DFT results

Calculations on cubic BaSrNiWO6 in F-43m (+1.6% uniaxial strain along [001], other dimensions held) with PBEsol yield a largest spin moment on one atom of 1.581 μB, an energy relative to the unstrained cell of 2.058 meV/atom and a uniaxial stress, positive in tension of 3.584 GPa.
Calculations on WMoO6 in Fm-3m with PET-OMat-S (machine-learned potential) yield a lowest optical phonon at the zone centre (negative if imaginary) of -182.3 cm⁻¹.
Calculations on a sheet of TiSeTe with PET-OMat-S (machine-learned potential) yield a lowest optical phonon at the zone centre (negative if imaginary) of 60.12 cm⁻¹.
Calculations on CuZnO2 in R3m with MACE-MPA-0 (machine-learned potential) (remark: without LO-TO splitting) yield a highest zone-center phonon of 444 cm-1.
With revPBE, we obtain for trigonal BaSi2 in P-3m1 (-3% biaxial strain in the (0001) plane) a lowest optical phonon at the zone centre (negative if imaginary) of 131.3 cm⁻¹.
Calculations on Ca2ZrTiO6 in P4mm with rigid-ion Morse (force field) yield a bulk modulus of 154 GPa.
Calculations on SrZnSi2O6 in C2/c with SevenNet-0 (machine-learned potential) yield a formation energy of -2.6 eV/atom.
With PBEsol, we obtain for monoclinic FeNbO2S2 in Pm (at 8 GPa) a volume of 13 Å³/atom.
Calculations on monoclinic Au6In4SnBi in C2/m with r2SCAN (remark: doubtful: it includes the strain energy of another functional's geometry) yield a formation energy of -0.1 eV/atom.
With PBEsol, we obtain for antiperovskite Ti3InC in Pm-3m a lowest optical phonon at the zone centre (negative if imaginary) of 168.8 cm⁻¹.
Calculations on triclinic HfPbGeSiO8 in P-1 with LDA yield an electron effective mass of 0.36 m_e.
Calculations on monoclinic Na4ZrCO6 in C2 with PBE0@PBE yield a calculated smallest direct gap of 5.950 eV.